Calculated properties

formula, system, theory, remark, result
SiClF3(a) → SiClF2(a) + F(a) on the Si-terminated (110) face of Mo5Si3, -, harmonic transition-state theory on RPBE//rev-vdW-DF2, "DFT didn't follow the whole path; the reactant is unbound in this method, so this means little", log₁₀ of the forward rate constant k_f (s⁻¹) at 200 °C 0.5; log₁₀ of the forward rate constant k_f (s⁻¹) at 300 °C 2.5; log₁₀ of the forward rate constant k_f (s⁻¹) at 400 °C 3.8
aminated (001)-oriented monoclinic HfO2 with surface densities of 3.8 nm⁻² for bridging NH2 and 3.8 nm⁻² for bridging OH, "surface N atom (bonded to 3 H and Hf; 1.0 Å above the adsorbate-free surface's top heavy atom) beside reacted H2O (split into OH (on Hf) and H (on N)), coverage 0.95 × 10¹⁴ cm⁻²", r2SCAN on r2SCAN+rVV10 geometries, "the surface is metastable, as it has a lower form; other products may be lower", "N Bader charge (ground state) -1.28 e; Bader atomic charge q(N) in the core-hole final state, hole charge counted -1.28 e"